Simulation summary

Q: What does DFT-HSE06 give for Sr4Zn4BiAs3F4 (I4mm, No. 107)?
A: The average volume per atom is 20.4 Å3/atom.